First-principles data

With PBEsol ΔSCF on r2SCAN+rVV10 geometries, we obtain for bare non-crystalline Al$_{2}$O$_{3}$ (remark: one small patch, and a learned potential made the glass; its calibration, in a metal, may not carry over) an Al 2p3/2 binding energy (interior line, about 4 Å deep, referenced to the vacuum level, calibrated to one measured line) of 79.77 eV.